Computed values

crystal, case, theory, remark, "distance from the Cl atom to its nearest neighbour, O (charge +2) [Å]"
cubic lanthanum oxide, Cl interstitial (Cl_{i}), r2SCAN meta-GGA, this charge state isn't settled, 1.74